According to DFT (PBEsol), BaCu<sub>2</sub>Si (Pmmn) has a min. optical phonon freq. at Γ (imag. as negative) of 51.48 cm^-1, an EPC constant λ of 0.326 and an electronic mean free path at T = 300 K of 7.681 nm. At the TASK level, AgScS<sub>2</sub> (I-42d) shows an effective mass of electrons of 1.12 m_0. According to MGGAC, LiScAuAl (F-43m) has a hole conductivity effective mass (directional harmonic mean) of 0.377 m_0. According to r2SCAN+D3(BJ), HfVSe<sub>2</sub>Te<sub>2</sub> (P-3m1) has a formation enthalpy of -0.83 eV atom⁻¹. At the PET-OMat-S (machine-learned potential) level, FeGa<sub>2</sub>Se<sub>4</sub> (I-4) shows a mean atomic volume of 25.0 Å^3/atom. According to DFT (PBEsol), ordered In<sub>1.5</sub>Ga<sub>0.5</sub>O<sub>3</sub> (R3) has a formation enthalpy of -1.68 eV atom⁻¹. At the TASK level, Sb<sub>2</sub>S<sub>2</sub>Te (R-3m) shows an effective mass of electrons of 0.19 m_0. According to WC, delta-Pd<sub>2</sub>Al<sub>3</sub> has a density of states within about 0.2 eV of the Fermi energy of 0.237 states/eV per atom.